First-principles data

MnSnPAs (I212121) | PET-OMat-S (machine-learned potential) (remark: not the ground state; doubtful: it relaxed to a cell whose proportions differ from the given one's by over 8%) | isotropic shear modulus μ (Hill approximation): 14.64 GPa | polycrystalline Young's modulus (Hill): 40.45 GPa | Poisson's ratio (Hill): 0.382 | longitudinal acoustic velocity (polycrystalline average): 4.100 km/s | speed of sound (shear waves, polycrystal): 1.793 km/s | θD^el: 204.8 K
tetragonal CO₂ (P4₂/mnm, No. 136), started as P42/mnm | rev-vdW-DF2 | relative energy E_rel (reference: R3̄c structure): -1.82 meV/atom